α-cristobalite SiO$_2$(101) with a single-silanol surface concentration of 4.9 × 10¹⁴ cm⁻², reaction O-AlMe2* + OH → O-AlMe(OH)* + Me (ligand's substitution by a radical; following O-H* + AlMe3 → O-AlMe2* + CH4; the grafted Al is bonded to one O and one OH of the surface), in-plane supercell area of 1.63 nm² by HSE06-D3(BJ)//r2SCAN+rVV10 with a ωB97M-V cluster correction (remark: not checked against measurements; an electron probably moves on adsorption; the surface has already gained unpaired spins) → E$_{ads}$ before reaction (negative = bound) -2.05 eV
Si(001) surface with a 2×1 surface unit cell and H termination, reaction GeH4(g) + H* → GeH3* + H2(g) (exchange with a surface group; the molecule's Ge atom gives one of its own H atoms to the leaving group, and takes the surface's) at a surface Si atom, A = 2.36 nm² per surface cell by ωB97M-V//r2SCAN+rVV10 with a CCSD(T) cluster correction (remark: not checked against measurements) → reactant adsorption energy (negative if bound) -0.26 eV, energy of the separated products relative to the separated reactants -0.29 eV, energy of the adsorbed products relative to the separated reactants, before desorption -0.33 eV, ΔE$_{des}$ of the gaseous product 0.04 eV
Si$_{0.5}$Ge$_{0.5}$(100)-(2×1), with one Cl on each dimer atom, etch step (*Ge)(*GeCl)(*Si)SiCl + Cl2(g) → (*Ge)(*Si)SiCl2 + *GeCl2 (Cl2 breaking the Si-Ge dimer bond), surface area of 1.22 nm² per cell by rev-vdW-DF2//r2SCAN+rVV10 (remark: not checked against measurements; one random arrangement of the alloy) → reactant adsorption energy before reaction (negative means binding) -0.19 eV, ΔE$_{rxn}$ (separated reactants → product) -1.58 eV, reaction energy relative to the separated reactants, at the most favorable site found -1.69 eV
Ge(100)-(2×1):Cl with one Cl per dimer atom, etch step (*Ge)2(*GeCl)GeCl + HF(g) → (*Ge)2(*GeCl)GeF + HCl(g) (HF replacing Cl), simulation cell of 1.28 nm² by HSE06-D3(BJ)//r2SCAN+rVV10 (remark: not checked against measurements) → E$_{ads}$ of the reactant (negative if bound) -0.23 eV, ΔE$_{rxn}$ with reactants and products at infinite separation 0.49 eV, reaction energy before product desorption (relative to isolated reactants) 0.33 eV, E$_{des}$ of the gaseous product 0.16 eV